First-principles data

With r²SCAN, we obtain for the recoil ejection of Cl from the surface of Si(100)-(2×1), with one H on each dimer atom, then modified (H replaced by Cl: 0.8 per nm²) (kick along the outward normal to the Cl atom, which has 1 Cl-Si bond to the surface and is outermost, 1.18 nm² cell at 0 K) a Cl–Si internuclear separation for the bond holding it to the surface before the recoil is applied of 2.08 Å and an atoms-in-molecules (AIM) charge on the kicked Cl before the impulse of -0.76 e.